{"formula": "clean Si(001)-(2×1) whose top two atomic layers are Ge", "case": "reaction SiHCl3(g) → SiHCl2* + Cl* (dissociative adsorption; the two halves go to the two atoms of one dimer) at whichever two nearby dimer atoms give the lowest path (bare Ge and bare Ge), surface cell area 2.36 nm²", "xc": "r2SCAN+rVV10", "remark": "this method missed its lab check on barriers", "activation barrier relative to the adsorbed state [eV]": 0.41, "transition state energy with respect to the isolated reactants [eV]": 0.00, "reverse barrier [eV]": 1.62, "energetic span δE, max(E_j − E_i) with state j after state i [eV]": 0.41}
{"formula": "monoclinic HfO2", "sg": "P21/c", "case": "C on O's site, on the O site with 3 Hf neighbours at a mean 2.08 Å, net spin 0 μB at charge +4 and 1 μB at charge +3, in a metastable form at charge +4", "xc": "HSE", "remark": "it has rearranged away from the named sites; the host also self-traps holes; such barriers missed their lab check, and real ones can be far lower", "classical hole capture barrier at charge +3 from the configuration coordinate diagram [eV]": 0.22, "non-radiative hole-capture barrier by Marcus theory, starting from charge state +3 [eV]": 0.20}
{"formula": "adsorbate-free Mo(110)", "case": "Mo atom (in ClMoO; bonded to O and Cl, and to 3 Mo of the surface) of reacted MoOCl4 (split into ClMoO (on Mo) and 3 × Cl (on Mo)), adsorbed at an areal density of 0.89/nm²", "xc": "r2SCAN ΔSCF on r2SCAN+rVV10 geometries", "remark": "not checked against measurements; other products may be lower; less sure for a transition metal in a compound", "Mo 3d5/2 core-level shift relative to Mo bonded to O and 4 Cl in gas-phase MoOCl₄, with the work function of the adsorbate-free surface added [eV]": -7.95, "initial-state part of the Mo 3d5/2 shift (relative to Mo bonded to O and 4 Cl in gaseous MoOCl4, after adding the adsorbate-free surface's work function) [eV]": -4.52, "final-state (screening) part of the Mo 3d5/2 shift (relative to Mo bonded to O and 4 Cl in gaseous MoOCl4, after adding the adsorbate-free surface's work function) [eV]": -3.43}
{"formula": "IrAl", "sg": "Pm-3m", "case": "interstitial N, most stable site, N taken from N2 gas", "xc": "r2SCAN+rVV10 on rescaled r2SCAN geometries", "remark": "not checked against measurements; the real crystal is probably full of vacancies, unlike this ideal one", "E_sol (no ZPE) [eV]": 3.26, "energy of solution corrected for zero-point vibrations using r2SCAN frequencies [eV]": 3.28}
{"formula": "tetragonal titanium aluminum nitride TiAlN₂", "sg": "I4₁/amd, No. 141", "case": "Li_Ti center, atomically ordered alloy", "xc": "r²SCAN", "QTAIM atomic charge q(Li) [e]": 0.88, "local magnetic moment on Li [μ_B]": 0.0, "relaxation volume [Å3]": -1.8, "shortest lithium-nitrogen distance [Å]": 2.12}
{"formula": "a-InGaZnO (In:Ga:Zn = 3:1:2)", "case": "O atom (bonded to 2 In and 2 Zn; 3.07 Å from the defect) at an O vacancy holding two H (charge 0; as two H on metals; the missing O was bonded to 1 In, 1 Ga and 2 Zn; nearest metals Zn at 1.9 Å, Ga at 1.9 Å, Zn at 2.2 Å, In at 2.8 Å and Ga at 3.4 Å)", "xc": "LAK on r2SCAN geometries", "remark": "such values missed their lab check; a learned potential made the glass", "¹⁷O C_Q [MHz]": -1.43}
{"formula": "am-InGaZnO₄ with a surface OH concentration of 6.9 per nm²", "case": "surface Ga atom (bonded to 3 O, and to O of the adsorbate; 1.1 Å below the adsorbate-free surface's top heavy atom) beside the adsorbed product of the step O-GaEt2* + H2O → O-GaEt(OH)* + C2H6 (earlier: GaEt3 binds at O-H and loses Et as C2H6), adsorbed at an areal density of 0.86/nm²", "xc": "PBEsol ΔSCF on r2SCAN+rVV10 geometries", "remark": "its lab check passed, but had no case like this; one small patch, and a learned potential made the glass; the surface is metastable, as it has a lower form; its calibration, in a metal, may not carry over; the product may have lower forms", "E_B(Ga 2p3/2) (adsorbate-free surface E_vac = 0, calibrated to one experimental line) [eV]": 1122.28}
{"formula": "gas-phase negative ion formation via e⁻ + CBr₃I → CBr₂I⁻ + Br", "xc": "r2SCAN-D4//ωB97X-D3(BJ)", "remark": "not checked against measurements", "thermochemical threshold E_th(0 K) [eV]": -0.26}
{"formula": "(Sc_Al, V_N) defect pair at the 180° domain wall parallel to (213̄0) in hexagonal wurtzite AlN", "case": "IDB*-type boundary kinked every 2½ cells, advancing by displacement of its kinks, defect in the +1 charge state occupying (0.333, 0.667, 0) and (0.333, 0.667, -0.5) of the non-polar parent structure's cell, 82 Å² of wall per defect", "xc": "PBEsol on r2SCAN+rVV10 geometries", "remark": "not checked against measurements; uncorrected for its images' field, which can attract the wall", "energy of attraction between the defect and the domain wall (negative if they repel) [eV]": 0.271, "magnitude of the energy change of the defect from one domain to the other [eV]": 0.178}
{"formula": "tetragonal WSi₂ (tungsten disilicide)", "sg": "I4/mmm, No. 139", "case": "Ag_W center", "xc": "RPBE on r2SCAN geometries", "remark": "not checked against measurements; may not be converged with the cell's size", "dissolution energy of Ag with elemental bulk Ag and W as reference states [eV]": 3.78}
{"formula": "shorted HfO₂ FeCAP (Pca21 phase, (001) orientation) with RhAl(110) on both sides", "case": "8 cation monolayers, single-domain state, abrupt contacts to CsCl-type RhAl strained onto the film, P defined relative to centrosymmetric cubic fluorite", "xc": "r2SCAN+rVV10", "remark": "the same calculation in HSE06 missed its lab check", "Φ_n (P pointing away from the interface) [eV]": 2.05, "electron injection barrier at the electrode to which the polarization points [eV]": 2.43, "hole Schottky barrier height with polarization pointing away from the interface [eV]": 2.95, "hole injection barrier at the electrode to which the polarization points [eV]": 2.57}
{"formula": "hexagonal Co (cobalt)", "sg": "P6₃/mmc, No. 194", "case": "Re_Co at a basal <a>-type edge dislocation, slip vector 1/3⟨11-20⟩, slip plane (0001), line sense along ⟨1-100⟩, linear defect density 1 per 8.7 Å", "xc": "r2SCAN on RPBE geometries", "remark": "this method missed its lab check in other metals; relaxed with another moment than this method's; this method wrongly puts fcc cobalt below hcp", "E_b to the dislocation, positive if attractive [eV]": 0.12}
{"formula": "nitrogen interstitial impurity at the Σ3 (112)[11̄0] symmetric tilt grain boundary of CsCl-type RuAl", "case": "one solute per 0.87 nm² of boundary area", "xc": "r²SCAN", "remark": "not checked against measurements; the host has moments that may be an artifact", "Rice-Wang strengthening energy per solute atom (positive = strengthening, negative = embrittling), solute in its most stable site on either fracture surface [eV]": -0.53, "ΔW_sep (solute at its lowest-energy fracture-surface site) [J/m2]": -0.10, "fracture-surface segregation energy, lowest over the sites of both surfaces, relative to interstitial solute in bulk RuAl (negative = attractive) [eV]": -1.54}
{"formula": "wurtzite AlN co-doped with Zn (8.33% of cation sites) and Zr (8.33% of cation sites)", "case": "(0001) film, +1% biaxial strain, one Al₄₀Zn₄Zr₄N₄₈ SQS", "xc": "r2SCAN+rVV10", "remark": "this method missed its lab check", "k_t^2 [%]": 11.1}
{"formula": "amorphous In-Ga-Zn oxide (In:Ga:Zn = 5:1:6)", "case": "O vacancy (charge +1; the missing O was bonded to 4 In; nearest metals In at 1.7 Å, In at 2.2 Å, In at 2.3 Å, In at 2.4 Å and Zn at 3.7 Å)", "xc": "LAK on r2SCAN geometries", "remark": "not checked against measurements; a learned potential made the glass; it may ionize in a larger cell; this form is never the stable one in HSE06", "In, Ga and H hyperfine-induced ESR width (SD of the full spectrum about its centre) [mT]": 259.2, "overall ESR hyperfine broadening from In, Ga and H nuclei (standard deviation σ, single dominant nucleus excluded) [mT]": 65.6, "normalized participation ratio of the spin density (~160-atom cell)": 0.094}
{"formula": "amorphous SiO₂ with a methylated surface, used as a model of SiOCH, having 2.8 Si-CH₃ and 1.4 OH per square nanometer", "case": "reaction SiMe3(NHSiMe3) → hmds* + H* (by N-H scission, opening one of the surface's Si-O bonds; SiMe3(NHSiMe3) = hexamethyldisilazane), supercell area 1.45 nm², p_gas = 10 Pa", "xc": "transition-state theory on rev-vdW-DF2//r2SCAN+rVV10", "remark": "this method missed its lab check on sticking probabilities; a higher saddle may lie on the way; one patch of a glass that a learned potential made; the saddle may be that of another motion; the slab may have a lower form; with estimated vibrations", "log k (base 10, k in s⁻¹) for the surface reaction from the adsorbed state at 250 °C": -8.4}